DFT results

Compound	Symmetry	System	Theory	Remark	Isotropic ⁵⁹Co hyperfine coupling a [MHz]	Axial ⁵⁹Co hyperfine coupling b (A∥ = a + 2b) [MHz]
diamond cubic Si	Fd-3m	C on Si's site next to interstitial Co, charge 0, spin 1/2, about C2v symmetry, nucleus: Co with 9 Si at 2.34 to 2.66 Å, part of the defect and with the most spin	PBEsol on HSE06 geometries	transition-metal guests' couplings missed their lab check; the orbital term is left out, and may be large	-113	-102